When a 2D form of ordered Hf₀.₅Zr₀.₅S₂ (P2/m, no. 10) (1 layer) is calculated with PBE+D3(BJ), the heat of formation is -1.58 eV atom⁻¹.
When ordered Mg₀.₂₅Cd₀.₇₅Te (R3m, no. 160) is calculated with LDA (remark: doubtful: it includes the strain energy of another functional's geometry), the heat of formation is -0.41 eV atom⁻¹.